Calculated properties

Calculations on Sb substituting for Se in Ag3NO3Se (R3c) (1 in 4) with r²SCAN yield a lattice parameter a of 8.496 Å, a c lattice constant of 11.52 Å, an average distance from the impurity site to the 4 nearest atoms of 1.918 Å and a ΔV/V (per-atom volumes) of 0.528 %. With HSE, we obtain for orthorhombic ordered In0.8Al0.2P0.2Sb0.8 (Imm2, orthorhombic) a lattice parameter a of 4.456 Å, a lattice parameter b of 22.53 Å, a c lattice constant of 6.303 Å, a mass per unit volume of 5.270 g/cm3, a mean distance to the closest neighbouring atom of 2.675 Å and a shortest interatomic distance of 2.534 Å. Calculations on a Zn_Ca center in orthorhombic CaTiO3 (Pnma, orthorhombic) (site fraction 1/8) with GGA-PBEsol yield a lattice parameter a of 5.458 Å, a lattice parameter b of 7.586 Å, a c lattice constant of 5.319 Å, an average distance from the impurity site to the 8 nearest atoms of 2.463 Å and a ΔV/V (per-atom volumes) of -0.022 %. With r²SCAN, we obtain for a Cu_Co center in β-CoAl (site fraction 1/16) a lattice parameter a of 2.832 Å, an average distance from the impurity site to the 8 nearest atoms of 2.479 Å and a ΔV/V (per-atom volumes) of 0.919 %. With r²SCAN, we obtain for Sn3GeSi10 (Cm) a lattice parameter a of 13.35 Å, a lattice parameter b of 4.002 Å and a c lattice constant of 12.11 Å. Calculations on a Pb_As center in monoclinic AsP (P21/m, monoclinic) (site fraction 1/16) with rVV10 yield a lattice parameter a of 4.425 Å, a lattice parameter b of 3.509 Å, a c lattice constant of 6.147 Å, an average distance from the impurity site to the 3 nearest atoms of 2.827 Å and a ΔV/V (per-atom volumes) of 1.003 %. Calculations on tetragonal TaVPt6 (P4/mmm, tetragonal) with r²SCAN yield a lattice parameter a of 3.949 Å and a c lattice constant of 7.865 Å. With r²SCAN, we obtain for a Sn_Mg center (next to 3 Mg, 1 Pd and 3 Rh) in trigonal Mg6Rh2Pd (P-3m1, trigonal) (site fraction 1/24) a lattice parameter a of 4.534 Å, a c lattice constant of 8.489 Å, an average distance from the impurity site to the 7 nearest atoms of 2.761 Å and a ΔV/V (per-atom volumes) of 0.453 %.